Simulation summary

Formula & Space group & Method & Mean distance d_avg of the 2 nearest atoms from the Se site [Å] \\
\hline
TaNSe & C2/m & DFT (r2SCAN) & 2.629 \\